When dirhodium phosphide (Rh₂P) (No. 225) (at the r2SCAN equilibrium geometry) is calculated with LAK + Boltzmann transport with a constant mean free path (remark: not checked against measurements), the transverse ordinary magnetoresistance Δρ/ρ_0 (three-axis mean, B × mean free path = 100 T·nm) is 0.27 %, the transverse ordinary magnetoresistance Δρ/ρ_0 (three-axis mean, B × mean free path = 1000 T·nm) is 13 %, the orbital Δρ/ρ (B ∥ I, three-axis average, Bℓ = 100 T nm) is 0.073 % and the orbital Δρ/ρ (B ∥ I, three-axis average, Bℓ = 1000 T nm) is 2.0 %.